DFT results

Calculations on Zn5SeTe4 (I-4) with r2SCAN meta-GGA yield a unit cell dimension a of 9.522 angstrom, a unit-cell parameter c of 6.022 angstrom, a mass density of 5.574 g/cc, an average nearest-neighbor distance of 2.556 angstrom and an avg. distance from Zn to its 4 NNs of 2.609 angstrom.
With HSE06 hybrid DFT, we obtain for a Fe_Ni center (site 1 of 2) in Ni3Se4O10Cl2 (C2/m) (11.1% Fe doping) (remark: not the ground state) a unit cell dimension a of 7.353 angstrom, a b-axis lattice constant of 13.90 angstrom, a unit-cell parameter c of 5.832 angstrom, an average distance from the impurity site to the 4 nearest atoms of 2.144 angstrom and a relative change in volume per atom of 0.775 %.
With HSE06 hybrid DFT, we obtain for a S_O center (site 1 of 3) in YCrO4F (C2/m) (site fraction 1/16) a unit cell dimension a of 9.137 angstrom, a b-axis lattice constant of 7.130 angstrom, a unit-cell parameter c of 6.875 angstrom, a mean dopant–nearest-neighbour distance of 1.989 angstrom and a relative change in volume per atom of 2.957 %.
With r2SCAN meta-GGA, we obtain for a Si_As center in InAl2P2As (P6_3mc) (site fraction 1/8) a unit cell dimension a of 3.988 angstrom, a unit-cell parameter c of 19.96 angstrom, an average distance from the impurity site to the 4 nearest atoms of 2.502 angstrom and a relative change in volume per atom of -0.222 %.
Calculations on a Si_Al center in β1-Cu3Al (Fm-3m) (site fraction 1/8) with r2SCAN meta-GGA yield a unit cell dimension a of 5.774 angstrom, an average distance from the impurity site to the 8 nearest atoms of 2.442 angstrom and a relative change in volume per atom of -0.401 %.
With r2SCAN meta-GGA, we obtain for an Au_Pb center in lead dioxide (Pnma) (site fraction 1/8) a unit cell dimension a of 8.219 angstrom, a b-axis lattice constant of 3.482 angstrom, a unit-cell parameter c of 5.617 angstrom, an average distance from the impurity site to the 7 nearest atoms of 2.193 angstrom and a relative change in volume per atom of -0.097 %.
Calculations on VBr2I (Cmcm) with r2SCAN+D3(BJ) yield a unit cell dimension a of 11.26 angstrom, a b-axis lattice constant of 6.980 angstrom and a unit-cell parameter c of 6.255 angstrom.
With DFT (PBEsol), we obtain for a (110) film of NiAl5 (about 8 Å thick) a unit cell dimension a of 3.959 angstrom, a b-axis lattice constant of 11.25 angstrom, an average nearest-neighbor distance of 2.619 angstrom and a thickness d from the bottommost to the topmost atom of 6.193 angstrom.
With r2SCAN meta-GGA, we obtain for a Ca_Ni center in hexagonal perovskite barium nickelate (site fraction 1/6) a unit cell dimension a of 5.673 angstrom, a unit-cell parameter c of 4.999 angstrom, an average distance from the impurity site to the 6 nearest atoms of 2.248 angstrom and a relative change in volume per atom of 5.502 %.
Calculations on a Ge_In center (site 2 of 2) in InTeH (P1) (site fraction 1/8) with r2SCAN+D3(BJ) yield a unit cell dimension a of 4.331 angstrom, a b-axis lattice constant of 4.302 angstrom, a unit-cell parameter c of 11.07 angstrom, an average distance from the impurity site to the 4 nearest atoms of 2.776 angstrom and a relative change in volume per atom of -0.221 %.
With r2SCAN meta-GGA, we obtain for a Cu_Zn center in Ba3Au2Zn2P4 (P-3m1) (site fraction 1/8) a unit cell dimension a of 4.306 angstrom, a unit-cell parameter c of 16.60 angstrom, an average distance from the impurity site to the 4 nearest atoms of 2.539 angstrom and a relative change in volume per atom of -0.445 %.
With r2SCAN meta-GGA, we obtain for a Zn_Al center (next to 4 As) in Al3As2Sb (Pmn2_1) (8.33% Zn doping) a unit cell dimension a of 4.053 angstrom, a b-axis lattice constant of 12.45 angstrom, a unit-cell parameter c of 5.903 angstrom, an average distance from the impurity site to the 4 nearest atoms of 2.478 angstrom and a relative change in volume per atom of -0.402 %.